DFT results

decomposition of HCOOH* to HCOO* + H* on the (10$\bar{1}$5) surface of ruthenium precovered with ethylbenzene at 1.8 molecules per square nanometer, 1.69 nm² cell, PhEt: ethylbenzene; optB88-vdW//rev-vdW-DF2 (remark: the same calculation in rev-vdW-DF2 missed its lab check on clean surfaces' barriers; any barrier to entering the layer is left out); saddle-point energy with respect to the gaseous reactant -0.68 eV
the reaction Mo(CH2CHCH2)Cp(CO)2* → MoCp(CO)2* + CH2CHCH2* on Mo(321) precovered with 1.8 CH2CHCH2 per nm², 1.67 nm² cell; optB88-vdW//rev-vdW-DF2 (remark: the same calculation in rev-vdW-DF2 missed its lab check on clean surfaces' barriers; the barrier may be far too high, as the path may not begin at the reactant's lowest pose; the layer rearranges into a higher form than its reference, and a lower one may exist; the search may have missed a lower arrangement of the layer; the saddle is mainly another motion than the bond's breaking); saddle-point energy with respect to the gaseous reactant -3.68 eV
the reaction RhCp(CO)2* → RhCp(CO)* + CO* on Rh(100); optB88-vdW//rev-vdW-DF2 (remark: the same calculation in rev-vdW-DF2 missed its lab check); saddle-point energy with respect to the gaseous reactant -3.81 eV
reaction Ir(EtCp)(chd)* → Ir(chd)* + (EtCp)* on Ir(111) precovered with 5.0 O per nm², 1.61 nm² cell, chd: 1,3-cyclohexadiene; optB88-vdW//rev-vdW-DF2 (remark: the same calculation in rev-vdW-DF2 missed its lab check on clean surfaces' barriers; any barrier to entering the layer is left out; DFT didn't follow the whole path); saddle-point energy with respect to the gaseous reactant -0.52 eV
the reaction Al(CH3CH(CH2)CH3)3* → Al(CH3CH(CH2)CH3)2* + CH3CH(CH2)CH3* on Al/Ni-terminated NiAl(110) precovered with 1.8 CH2CHCH2 per nm², 1.64 nm² cell; rev-vdW-DF2 (remark: this method missed its lab check on clean surfaces' barriers; the barrier may be too high, as the path starts above the reactants' lowest state; the saddle has no imaginary mode on a rigid slab; the layer rearranges into a higher form than its reference, and a lower one may exist; any barrier to entering the layer is left out); saddle-point energy with respect to the gaseous reactant -0.90 eV